{"formula": "Sc5Zn3", "sg": "P4/mmm, no. 123", "xc": "r2SCAN", "incompressibility [GPa]": 72}
{"formula": "CoFeV6", "sg": "Pm-3, no. 200", "xc": "r2SCAN", "incompressibility [GPa]": 205}
{"formula": "Ge2La6RuS14", "sg": "P3, no. 143", "xc": "r2SCAN", "incompressibility [GPa]": 62}
{"formula": "C5H9N2O8Yb", "sg": "C222_1, no. 20", "xc": "r2SCAN+rVV10", "incompressibility [GPa]": 47}
{"formula": "AuInS3Sn", "sg": "Cmcm, no. 63", "xc": "r2SCAN", "incompressibility [GPa]": 49}
{"formula": "La6RhZn5", "sg": "Immm, no. 71", "xc": "r2SCAN", "incompressibility [GPa]": 55}
{"formula": "O8SiSn6", "sg": "F-43m, no. 216", "xc": "r2SCAN", "incompressibility [GPa]": 42}
{"formula": "AgO8ScSe2", "sg": "C2/m, no. 12", "xc": "r2SCAN", "incompressibility [GPa]": 38}
{"formula": "CrCs2O4", "sg": "Pnma, no. 62", "xc": "r2SCAN", "incompressibility [GPa]": 25}
{"formula": "O3SnZn", "sg": "Pnma, no. 62", "xc": "r2SCAN", "incompressibility [GPa]": 194}
{"formula": "InMg3Y4", "sg": "R-3m, no. 166", "xc": "r2SCAN", "incompressibility [GPa]": 49}
{"formula": "Eu3Ga8", "sg": "Immm, no. 71", "xc": "r2SCAN", "incompressibility [GPa]": 56}